crystal; case; method; remark; oxygen-17 quadrupolar coupling C_Q [MHz]
am-InGaZnO4; "O atom (bonded to 1 In and 3 Zn; 3.10 Å from the defect) at an O vacancy (charge 0; the missing O was bonded to 1 Ga and 3 Zn; nearest metals Zn at 1.7 Å, Zn at 1.8 Å, Ga at 1.8 Å, Zn at 2.6 Å and In at 3.4 Å)"; LAK on r2SCAN geometries; "such values missed their lab check; a learned potential made the glass"; -1.73
amorphous Ga-Zn oxide (Ga:Zn = 1:5); "O atom (bonded to 1 Ga and 2 Zn; 3.60 Å from the defect) at interstitial H (charge +1; as a hydroxyl; nearest metals Zn at 2.4 Å, Zn at 2.4 Å, Zn at 2.6 Å, Zn at 2.8 Å and Zn at 2.8 Å)"; LAK on r2SCAN geometries; "such values missed their lab check; a learned potential made the glass; includes a lasting rearrangement of the glass"; 3.89